Computed values

CaInSn3Sb3 (Pm-3m, #221) was studied in r2SCAN+rVV10, where its solar absorption efficiency of a flat surface equals 20 %, its plasmonic quality factor −ε1/ε2 at 633 nm equals 1.77, its reflectivity at 633 nm equals 83 %, its daylight transmittance at a film thickness of 10 nm equals 27 % and its variation of reflectance R with polarisation at 633 nm equals 0 points.
Within DFT (r2SCAN), Nd3InC (Pm-3m, #221) is found to have a solar absorption efficiency of a flat surface of 52 %, a plasmonic quality factor −ε1/ε2 at 633 nm of 0.00, a reflectivity at 633 nm of 49 %, a daylight transmittance at a film thickness of 10 nm of 23 %, a variation of reflectance R with polarisation at 633 nm of 0 points and a plasma frequency anisotropy ωp,mid/ωp,max along the principal axes of 1.
CaMgPb2 (Fm-3m, #225) was studied in DFT (r2SCAN), where its solar absorption efficiency of a flat surface equals 21 %, its plasmonic quality factor −ε1/ε2 at 555 nm equals 1.42, its reflectivity at 555 nm equals 67 %, its daylight transmittance at a film thickness of 10 nm equals 56 %, its variation of reflectance R with polarisation at 555 nm equals 0 points and its plasma frequency anisotropy ωp,mid/ωp,max along the principal axes equals 1.
Within DFT (r2SCAN), CdMo6S8 (R-3) is found to have a solar absorption efficiency of a flat surface of 59 %, a plasmonic quality factor −ε1/ε2 at 633 nm of 0.00, a reflectivity at 633 nm of 44 %, a daylight transmittance at a film thickness of 10 nm of 30 %, a variation of reflectance R with polarisation at 633 nm of 4 points and a plasma frequency anisotropy ωp,mid/ωp,max along the principal axes of 0.88.
Within DFT (r2SCAN), Li2Ga2Al (R-3m) is found to have a solar absorption efficiency of a flat surface of 28 %, a plasmonic quality factor −ε1/ε2 at 350 nm of 1.21, a reflectivity at 350 nm of 73 %, a daylight transmittance at a film thickness of 10 nm of 12 %, a variation of reflectance R with polarisation at 350 nm of 0 points and a plasma frequency anisotropy ωp,mid/ωp,max along the principal axes of 0.99.
Within DFT (r2SCAN), Sr3Al4Ge4 (Immm, #71) is found to have a solar absorption efficiency of a flat surface of 46 %, a plasmonic quality factor −ε1/ε2 at 300 nm of 0.38, a reflectivity at 300 nm of 53 %, a daylight transmittance at a film thickness of 10 nm of 31 % and a variation of reflectance R with polarisation at 300 nm of 20 points.
Within r2SCAN+rVV10, InMo6S8 (R-3, #148) is found to have a solar absorption efficiency of a flat surface of 57 %, a plasmonic quality factor −ε1/ε2 at 633 nm of 0.00, a reflectivity at 633 nm of 45 %, a daylight transmittance at a film thickness of 10 nm of 31 %, a variation of reflectance R with polarisation at 633 nm of 12 points and a plasma frequency anisotropy ωp,mid/ωp,max along the principal axes of 0.70.
Within r2SCAN+rVV10, SrMg2Cd2 (I4/mmm, #139) is found to have a solar absorption efficiency of a flat surface of 26 % and a plasmonic quality factor −ε1/ε2 at 300 nm of 1.27.
Within DFT (r2SCAN), CaGe (Cmcm, #63) is found to have a solar absorption efficiency of a flat surface of 62 %, a plasmonic quality factor −ε1/ε2 at 633 nm of 0.00, a reflectivity at 633 nm of 35 %, a daylight transmittance at a film thickness of 10 nm of 30 % and a variation of reflectance R with polarisation at 633 nm of 16 points.
BaPd2Si2 (I4/mmm, #139) was studied in DFT (r2SCAN), where its solar absorption efficiency of a flat surface equals 40 %, its plasmonic quality factor −ε1/ε2 at 633 nm equals 0.81, its reflectivity at 633 nm equals 68 % and its daylight transmittance at a film thickness of 10 nm equals 43 %.
Y2InTe6 (I4/mmm, #139) was studied in DFT (r2SCAN), where its solar absorption efficiency of a flat surface equals 44 %, its plasmonic quality factor −ε1/ε2 at 633 nm equals 0.00, its reflectivity at 633 nm equals 52 % and its daylight transmittance at a film thickness of 10 nm equals 64 %.
Mo2SbS2 (P21/m) was studied in DFT (r2SCAN), where its solar absorption efficiency of a flat surface equals 59 % and its daylight transmittance at a film thickness of 200 nm equals 0.0 %.
Within DFT (r2SCAN), NiAuAl4 (I41/amd, #141) is found to have a solar absorption efficiency of a flat surface of 27 %, a plasmonic quality factor −ε1/ε2 at 633 nm of 1.95, a reflectivity at 633 nm of 75 % and a daylight transmittance at a film thickness of 10 nm of 59 %.
LiBaBi2Br (P4/nmm) was studied in r2SCAN+rVV10, where its solar absorption efficiency of a flat surface equals 36 %, its plasmonic quality factor −ε1/ε2 at 633 nm equals 1.22, its reflectivity at 633 nm equals 63 %, its daylight transmittance at a film thickness of 10 nm equals 71 % and its variation of reflectance R with polarisation at 633 nm equals 57 points.
Within DFT (r2SCAN), SrMgIn3 (I-4m2, #119) is found to have a solar absorption efficiency of a flat surface of 42 %, a plasmonic quality factor −ε1/ε2 at 555 nm of 0.13, a reflectivity at 555 nm of 58 %, a daylight transmittance at a film thickness of 10 nm of 18 %, a variation of reflectance R with polarisation at 555 nm of 6 points and a plasma frequency anisotropy ωp,mid/ωp,max along the principal axes of 1.
Within DFT (r2SCAN), LuRh6Ge4 (P-6m2, #187) is found to have a solar absorption efficiency of a flat surface of 45 %, a plasmonic quality factor −ε1/ε2 at 633 nm of 0.00, a reflectivity at 633 nm of 55 %, a daylight transmittance at a film thickness of 10 nm of 25 %, a variation of reflectance R with polarisation at 633 nm of 3 points and a mean imaginary relative permittivity ε″ due to interband transitions in the 800–2500 nm range of 36.3.
SrMg2Pt (Cmcm, #63) was studied in DFT (r2SCAN), where its solar absorption efficiency of a flat surface equals 34 %, its plasmonic quality factor −ε1/ε2 at 633 nm equals 0.96, its reflectivity at 633 nm equals 65 %, its daylight transmittance at a film thickness of 10 nm equals 41 %, its variation of reflectance R with polarisation at 633 nm equals 18 points and its mean imaginary relative permittivity ε″ due to interband transitions in the 800–2500 nm range equals 32.2.
Y2Al (Pnma, #62) was studied in DFT (r2SCAN), where its solar absorption efficiency of a flat surface equals 45 %, its plasmonic quality factor −ε1/ε2 at 633 nm equals 0.06, its reflectivity at 633 nm equals 53 %, its daylight transmittance at a film thickness of 10 nm equals 27 %, its variation of reflectance R with polarisation at 633 nm equals 7 points and its mean imaginary relative permittivity ε″ due to interband transitions in the 800–2500 nm range equals 33.9.
Sc3CuC4 (Immm) was studied in DFT (r2SCAN), where its solar absorption efficiency of a flat surface equals 53 %, its plasmonic quality factor −ε1/ε2 at 633 nm equals 0.00, its reflectivity at 633 nm equals 46 % and its T_vis (10 nm film) equals 45 %.
Within DFT (r2SCAN), NiBeSi (F-43m) is found to have a solar absorption efficiency of a flat surface of 20 %, a plasmonic quality factor −ε1/ε2 at 633 nm of 3.11, a reflectivity at 633 nm of 85 %, a daylight transmittance at a film thickness of 10 nm of 50 %, a variation of reflectance R with polarisation at 633 nm of 0 points and a plasma frequency anisotropy ωp,mid/ωp,max along the principal axes of 1.
Within DFT (r2SCAN), Li2Hg2Al (R-3m, #166) is found to have a solar absorption efficiency of a flat surface of 27 %, a plasmonic quality factor −ε1/ε2 at 350 nm of 1.10, a reflectivity at 350 nm of 68 %, a daylight transmittance at a film thickness of 10 nm of 21 %, a variation of reflectance R with polarisation at 350 nm of 1 points and a plasma frequency anisotropy ωp,mid/ωp,max along the principal axes of 1.
Mg3Pt3Ge2Bi (I-4m2, #119) was studied in DFT (r2SCAN), where its solar absorption efficiency of a flat surface equals 31 %, its plasmonic quality factor −ε1/ε2 at 633 nm equals 1.72, its reflectivity at 633 nm equals 76 % and its daylight transmittance at a film thickness of 10 nm equals 58 %.
Within DFT (r2SCAN), BaZn2Al2 (P4/nmm, #129) is found to have a solar absorption efficiency of a flat surface of 39 %, a plasmonic quality factor −ε1/ε2 at 532 nm of 0.21, a reflectivity at 532 nm of 54 % and a daylight transmittance at a film thickness of 10 nm of 24 %.
Sr2Bi3Sb3 (P4mm) was studied in r2SCAN+rVV10, where its solar absorption efficiency of a flat surface equals 21 %, its plasmonic quality factor −ε1/ε2 at 532 nm equals 1.34, its reflectivity at 532 nm equals 76 %, its daylight transmittance at a film thickness of 10 nm equals 24 % and its variation of reflectance R with polarisation at 532 nm equals 1 points.